formula, system, theory, remark, activation energy from the adsorbed state [eV], apparent activation energy relative to the separated reactants [eV]
amorphous SiO₂ with 4.1 OH/nm², "reaction PhSH → SPh* + H* (by S-H scission, opening one of the surface's Si-O bonds; PhSH = benzenethiol), supercell area of 1.45 nm²", optB88-vdW//r²SCAN+rVV10, r2SCAN+rVV10 missed its lab check on barriers; one patch of a glass that a learned potential made; the slab has a lower form, 1.64, 0.47